{"compound": "hydroxylated α-cristobalite SiO2(101) with 4.9 single silanols per nm²", "system": "reaction O-Zr(NMe2)3* + OH → O-Zr(NMe2)2(NMeCH2)* + H2O (hydrogen abstraction by a radical; following O-H* + Zr(NMe2)4 → O-Zr(NMe2)3* + HNMe2; the grafted Zr is bonded to one O and one OH of the surface), surface cell area 1.63 nm²", "method": "HSE06-D3(BJ)//r²SCAN+rVV10", "remark": "not checked against measurements; the starting surface has a lower form", "reaction energy from separated reactants to separated products [eV]": -1.32, "ΔE_rxn from the separated reactants to the adsorbed products, prior to desorption [eV]": -1.53, "desorption energy of the volatile product [eV]": 0.21}
{"compound": "the reaction SiH3CH3* → SiH2CH3* + H* on Co/Si-terminated CoSi(100) precovered with 3.4 CO per nm²", "system": "1.17 nm² cell", "method": "r²SCAN+rVV10//rev-vdW-DF2", "remark": "not checked against measurements; the slab's lower magnetic state isn't used", "energy change of the surface reaction, each species adsorbed on its own [eV]": -0.17}